Simulation summary

When the neutral Caᵢ defect in ordered Sr₀.₅Ca₀.₅O (#123) (32-site supercell) is calculated with DFT-HSE06 (remark: doubtful: the moment doesn't fit the electron count, so bands are partly filled on this k-mesh), the computed widest gap near the Fermi level is 4.018 eV, the computed gap between filled and empty levels is 0.000 eV, the net spin moment of the cell is 1 μB and the largest spin moment on one atom is 0.082 μB. We ran DFT-HSE06 on a C14 Laves phase Cr₂Ti(10-10) slab (film thickness 12.5 Å) and found that its computed band gap is 0.00 eV.